PBEsol gives CoCr3 (space group Pm-3n, No. 223) ([001] axis strained by +1.6%, remaining dimensions unchanged) a strain energy of 4.036 meV/atom and a stress along the uniaxial loading direction (positive for tension) of 7.611 GPa.